Computed values

Within LDA (VWN), Mo₂GaC MAX phase (+2.4% biaxial (0001) strain at constant perpendicular cell length) is found to have a density of states within about 0.2 eV of the Fermi level of 0.614 states/eV per atom.
GeSc₂Se₂Te₂ (Pmm2) (+1.5% biaxial (010) strain at constant perpendicular cell length) was studied in SevenNet-0 (machine-learned potential), where its energy relative to the unstrained cell equals 3.822 meV/atom and its mean in-plane stress, positive in tension equals 1.403 GPa.
NbSi₇C₈ (P3m1) was studied in PET-OMat-S (machine-learned potential), where its formation energy equals -0.15 eV/atom.
Experimentally, ZnTe (sphalerite, F-43m) has a band gap of 2.25 eV (at Γ). Within GGA-PBE, zinc telluride (P6₃mc) is found to have a calculated smallest direct gap of 1.125 eV.
In experiments on Si3N4 (P63/m), the static permittivity is 7.9 (β, ceramic, 298 K). Within GGA-PBEsol, β-Si3N4 (P63/m) is found to have a static dielectric constant of 8.1.
Within MACE-MPA-0 (machine-learned potential), zinc metasilicate (Imm2) (Imm2 starting structure) is found to have a shear modulus (Hill average) of 94.45 GPa, a Young's modulus (Hill average) of 243.7 GPa, a Poisson's ratio (Hill average) of 0.290, a longitudinal speed of sound in a polycrystal of 7.894 km/s, a transverse speed of sound in a polycrystal of 4.292 km/s and an elastic Debye temperature of 681.3 K.
anhydrite (calcium sulfate) (Cmcm) was studied in HSE06@PBE, where its calculated smallest direct gap equals 8.633 eV.
Within GGA-PBEsol, CoNiGeSi (Pmm2) (-1.2% (010) biaxial strain) is found to have a volume of 11.7 Å³/atom.
Ni2Ge (P63/mmc) was studied in DFT-LDA, where its density of states within about 0.2 eV of the Fermi level equals 0.638 states/eV per atom.
Within r2SCAN+D3(BJ), LaCu₂ (P6/mmm) is found to have a density of states within about 0.2 eV of the Fermi level of 0.581 states/eV per atom and a mean Fermi velocity of 5.690 10⁵ m/s.
Within GGA-PBEsol, CoAl₄ (I4/m) is found to have a lattice constant a of 6.059 Å, a lattice constant c of 3.769 Å, a density of 4.005 g/cm³ and a mean distance to the nearest neighbour of 2.638 Å.
A sheet of HfZrS₄ was studied in GGA-PBEsol, where its ionization energy equals 6.33 eV.
Within PBE+rVV10L, TaHfSi2 (P21/m) (on the lattice of ZrHfSi2) is found to have a density of states within about 0.2 eV of the Fermi level of 0.465 states/eV per atom.
RuPt (P6̄m2) (+1.5% (112̄0) biaxial strain) was studied in r²SCAN, where its volume equals 14.7 Å³/atom.
Zr2GaBi (Amm2) (+1.5% shear strain between [001] and [010]) was studied in GGA-PBEsol, where its density of states within about 0.2 eV of the Fermi level equals 0.368 states/eV per atom, its mean Fermi velocity equals 3.641 10⁵ m/s, its energy relative to the unstrained cell equals 0.454 meV/atom and its shear stress equals 0.454 GPa.
Mg₄Hg₄S₅Se₃ (R3m) was studied in PET-OMat-S (machine-learned potential), where its formation energy equals -0.73 eV/atom.